Computed values

Formula, Symmetry, System, Functional, Remark, Result
triclinic C₆H₁₄P₄O₄Te₂, P-1, -, DFT (LDA), -, hole mass (harmonic mean over directions) 1.894 m_e
HgZnSeTe, C2, P1 order with 50% unlike pairs, DFT (r2SCAN), -, hole mass (harmonic mean over directions) 0.103 m_e; energy relative to the Cc order 17.13 meV/atom
orthorhombic barium titanium oxide Ba₃Ti₂O₇, Imm2, -, DFT (r2SCAN), doubtful, hole mass (harmonic mean over directions) 6.229 m_e
PbZrO3, Pbam, "+3% biaxial strain in the (001) plane, other dimensions held", r2SCAN+rVV10, -, hole mass (harmonic mean over directions) 0.695 m_e